Simulation summary

Crystal	Symmetry	Theory	Theoretical band gap [eV]
magnesium cyanamide (MgCN$_2$)	No. 166	HSE06	5.05
Al$_4$CuZr	No. 139	r²SCAN	0.00